First-principles data

| Compound | Space group | Case | Functional | Surface energy γ [J/m2] |
|---|---|---|---|---|
| MgRhIn2 | Fm-3m | (311) surface | r2SCAN+rVV10 | 0.54 |
| (213̄0)-oriented Cs₂Au surface | P6₃/mmc | - | r2SCAN+rVV10 | 0.06 |
| (211)-oriented Cu₁₇ZnP₉ surface | I4̄m2 | - | r²SCAN | 0.95 |
| (11̄0)-oriented Zr₁₅GeO₃₂ surface | P1 | - | r²SCAN | 1.29 |
| (111)-oriented NaPt₈ surface | C2/m | - | r²SCAN | 1.47 |
| (102̄)-oriented Y₄C₇ surface | P2₁/c | - | r2SCAN+rVV10 | 1.11 |
| (101̄0)-oriented La₂Th₃Ge₃C surface | P6₃/mcm | - | r²SCAN | 1.02 |
| (101̄4)-oriented alpha-Rh₂O₃ surface | - | - | r²SCAN | 1.94 |